Relaxed structures from a DFT study of a free-standing 0.87 nm thick (111) film of TiSi2 (Fddd); with a the shortest axis and c the longest, 14 atomic layers, both faces Si-terminated and cut 0.28 Å above the next Si layer, with 4.4 F atoms/nm² adsorbed in an ordered layer on the top face

They can include metastable forms, forms that only their symmetry keeps from distorting, and reference structures, such as a clean host or a free molecule. Many lattices were held, and may come from another functional.

A film (1 F, 10 Si and 4 Ti atoms), relaxed in PBEsol:
15
Lattice="4.7607 0 0 1.2005 4.7371 0 0 0 22.7" pbc="T T F"
Si 0.852 1.702 7.51
Si 2.358 4.062 7.826
Si 3.54 1.397 8.745
Ti 4.759 3.624 9.02
Ti 1.218 0.818 10
Si 2.42 3.024 10.225
Si 3.62 0.239 11.2
Si 4.761 2.466 11.492
Si 2.369 4.353 12.289
Ti 2.395 1.84 12.799
Ti 4.766 3.769 13.655
Si 4.855 1.19 14.063
Si 2.399 3.602 14.669
Si 2.486 0.83 15.268
F 4.772 2.297 15.444

A film (1 F, 10 Si and 4 Ti atoms), relaxed in PBEsol:
15
Lattice="4.7607 0 0 1.2005 4.7371 0 0 0 22.7" pbc="T T F"
Si 0.907 1.781 7.54
Si 2.438 4.143 7.848
Si 3.579 1.482 8.768
Ti 4.811 3.703 9.034
Ti 1.256 0.893 10.026
Si 2.464 3.109 10.25
Si 3.646 0.309 11.232
Si 4.79 2.533 11.501
Si 2.384 4.473 12.377
Ti 2.425 1.953 12.828
Ti 4.816 3.823 13.652
Si 4.847 1.301 14.017
Si 2.433 3.603 14.716
Si 2.562 0.868 15.103
F 2.624 1.238 16.68

A film (1 F, 10 Si and 4 Ti atoms), relaxed in r2SCAN:
15
Lattice="4.7607 0 0 1.2005 4.7371 0 0 0 22.7" pbc="T T F"
Si 0.799 1.729 7.499
Si 2.482 4.173 7.799
Si 3.582 1.485 8.824
Ti 4.827 3.702 9.008
Ti 1.255 0.902 10.016
Si 2.464 3.123 10.216
Si 3.655 0.3 11.238
Si 4.791 2.526 11.499
Si 2.373 4.483 12.379
Ti 2.445 1.958 12.851
Ti 4.812 3.81 13.651
Si 4.875 1.275 14.059
Si 2.425 3.64 14.726
Si 2.547 0.866 15.123
F 2.65 1.241 16.684

A film (1 F, 10 Si and 4 Ti atoms), relaxed in PBEsol:
15
Lattice="4.7607 0 0 1.2005 4.7371 0 0 0 22.7" pbc="T T F"
Si 0.739 1.842 7.43
Si 2.279 4.211 7.758
Si 3.42 1.586 8.679
Ti 4.668 3.792 8.932
Ti 1.124 0.988 9.923
Si 2.312 3.214 10.189
Si 3.523 0.403 11.128
Si 4.635 2.614 11.378
Si 2.286 4.511 12.383
Ti 2.243 2.013 12.683
Ti 4.69 3.917 13.529
Si 4.704 1.41 13.779
Si 2.67 3.214 14.95
Si 2.869 0.882 15.195
F 1.841 3.775 16.244

A film (1 F, 10 Si and 4 Ti atoms), relaxed in r2SCAN:
15
Lattice="4.7607 0 0 1.2005 4.7371 0 0 0 22.7" pbc="T T F"
Si 0.624 1.791 7.389
Si 2.303 4.236 7.721
Si 3.405 1.601 8.713
Ti 4.675 3.805 8.902
Ti 1.111 1.007 9.915
Si 2.304 3.235 10.163
Si 3.524 0.413 11.128
Si 4.619 2.625 11.372
Si 2.266 4.527 12.378
Ti 2.247 2.023 12.697
Ti 4.681 3.928 13.525
Si 4.705 1.419 13.777
Si 2.724 3.152 15.004
Si 2.951 0.86 15.248
F 1.865 3.75 16.246
